formula, space group, system, method, result, expt.
delafossite copper indium oxide, R3̄m, "+2.25% biaxial strain in the (0001) plane, other dimensions held", PBE, frequency of the lowest Γ-point optical mode (negative values denote imaginary frequencies) 120.2 cm-1, -
Ca6N2PAs, P4/mmm, -, PET-OMat-S (machine-learned potential), frequency of the lowest Γ-point optical mode (negative values denote imaginary frequencies) 78.79 cm-1, -
Bi2 Ca1 Mg2, P3̄m1, -, PBEsol+D3, frequency of the lowest Γ-point optical mode (negative values denote imaginary frequencies) 61.19 cm-1, -
PbTiO3, P4mm, -, vdW-DF-C09, frequency of the lowest Γ-point optical mode (negative values denote imaginary frequencies) 58.09 cm-1, -
CuPt-ordered InGaSb₂, -, +2% uniaxial strain along [11-20], PBEsol, frequency of the lowest Γ-point optical mode (negative values denote imaginary frequencies) 33.76 cm-1, -
Sn1 Zn1, I4̄m2, -, PET-MAD-S 1.6 (machine-learned potential), frequency of the lowest Γ-point optical mode (negative values denote imaginary frequencies) 33.39 cm-1, -
C1 Mo2 N2 Nb1, P3m1, -, SevenNet-0 (machine-learned potential), frequency of the lowest Γ-point optical mode (negative values denote imaginary frequencies) 91.53 cm-1, -
Al1 Ga1 N1 P1, P3m1, -2% biaxial strain in the (10-10) plane, PET-OMAD-S (machine-learned potential), frequency of the lowest Γ-point optical mode (negative values denote imaginary frequencies) 107.0 cm-1, -
In1 N4 Sc1 Y2, C2/m, -2.4% uniaxial strain along [001], PBEsol, frequency of the lowest Γ-point optical mode (negative values denote imaginary frequencies) 104.7 cm-1; average electronic part of the relative permittivity 9.476, -
Au1 Bi1 Cu3 In1, P6̄m2, -, PET-MAD-S 1.6 (machine-learned potential), frequency of the lowest Γ-point optical mode (negative values denote imaginary frequencies) -44.70 cm-1, -
D022 niobium trialuminide, -, "+2.25% biaxial strain in the (001) plane, other dimensions held", PBEsol, frequency of the lowest Γ-point optical mode (negative values denote imaginary frequencies) 165.7 cm-1, -
ilmenite-type magnesium metasilicate, -, +1% uniaxial strain along [0001], r2SCAN+rVV10, frequency of the lowest Γ-point optical mode (negative values denote imaginary frequencies) 286.3 cm-1, -
Hf3TiS8, -, "sheet, -2% biaxial strain in its plane", MACE-MPA-0+D3(BJ) (machine-learned potential), frequency of the lowest Γ-point optical mode (negative values denote imaginary frequencies) 31.37 cm-1, -
As2 Nb1 Ta1, Imm2, -, LDA, frequency of the lowest Γ-point optical mode (negative values denote imaginary frequencies) 135.7 cm-1, -
wurtzite indium antimonide, -, +0.75% shear strain between [0001] and [11-20], r²SCAN, frequency of the lowest Γ-point optical mode (negative values denote imaginary frequencies) 31.61 cm-1, -
Co9 Mo1 Ta2, R3m, -, EAM (force field), frequency of the lowest Γ-point optical mode (negative values denote imaginary frequencies) 81.48 cm-1, -
Mo1 N4 Ta1 W2, P3m1, -, PET-OMAD-S (machine-learned potential), frequency of the lowest Γ-point optical mode (negative values denote imaginary frequencies) 49.05 cm-1, -
Ag2 Cl3 K1, Immm, on the lattice of KNa2Cl3, r²SCAN, frequency of the lowest Γ-point optical mode (negative values denote imaginary frequencies) -71.44 cm-1, -
WS₂ (tungsten disulfide), -, "freestanding sheet, +1% uniaxial strain along a shortest lattice vector", r²SCAN, frequency of the lowest Γ-point optical mode (negative values denote imaginary frequencies) 291.3 cm-1, -
GaN (gallium nitride), P6₃/mmc, -, PBE, frequency of the lowest Γ-point optical mode (negative values denote imaginary frequencies) -48.30 cm-1; average electronic part of the relative permittivity 9.464, "GaN (hexagonal, P63mc): electronic permittivity = 5.35 (298 K)"
L10 PdZn, -, -, rVV10, frequency of the lowest Γ-point optical mode (negative values denote imaginary frequencies) 161.0 cm-1, -
O4 Si1 Sn1, F4̄3m, at 5 GPa, rigid-ion Morse (force field), frequency of the lowest Γ-point optical mode (negative values denote imaginary frequencies) -107.7 cm-1, -
Pb2SSe, C2/m, -, PET-OMat-S (machine-learned potential), frequency of the lowest Γ-point optical mode (negative values denote imaginary frequencies) 19.53 cm-1, -
Hg1 Sb1 Zn1, P4/nmm, -, PBE, frequency of the lowest Γ-point optical mode (negative values denote imaginary frequencies) 16.51 cm-1, -